Simulation summary

We ran HISS on tetragonal MgCs2GeTe4 (space group I-42m) and found that its theoretical direct gap Eg,dir is 2.325 eV and its directionally averaged hole effective mass (harmonic mean) is 0.553 m0. We ran BEEF-vdW on Hf3ZrTi2Au3Cu3 (space group Cmm2) and found that its volume per atom is 17.8 Å³ per atom. We ran revTPSS on Cr2Ru (space group Fd-3m) and found that its theoretical energy band gap is 0.00 eV. When triclinic ordered ScIn0.75Ga0.25O3 (space group P-1) is calculated with MACE-MPA-0 (machine-learned potential), the volume per atom is 11.8 Å³ per atom. We ran SG4 on orthorhombic Au3W (space group Pmmm) and found that its DOS within ~0.2 eV of EF is 0.573 states/eV per atom and its mean Fermi velocity ⟨vF⟩ is 4.660 10⁵ m/s. We ran HSE06 on rhombohedral Mg4KSb3 (space group R-3m) ((0001)-plane biaxial strain: +1%) and found that its lattice strain perpendicular to the (0001) planes is -0.538 %. We ran PET-OMat-S (machine-learned potential) on rhombohedral Al4BAs3P2 (space group R3m) and found that its compression modulus is 79 GPa. When Rb3AuC4N4 (space group R3c) is calculated with PET-OMat-S (machine-learned potential), the lowest zone-center optical phonon frequency (negative if imaginary) is 21.72 cm-1. When monoclinic ordered Ti2Si0.5Sn0.5 (space group C2/m) is calculated with PET-OMAD-S (machine-learned potential), the volume per atom is 16.4 Å³ per atom. When monoclinic CdCu2SiSTe2Se (space group Cm) (+3.6% [100]/[010] shear strain) is calculated with PBEsol, the lowest zone-center optical phonon frequency (negative if imaginary) is 39.19 cm-1. We ran r²SCAN on orthorhombic Zn5Zr (space group Cmmm) and found that its theoretical energy band gap is 0.00 eV. When tetragonal ordered PdIn0.5Ga0.5 (space group P4/mmm) is calculated with SevenNet-l3i5 (machine-learned potential), the volume per atom is 16.6 Å³ per atom.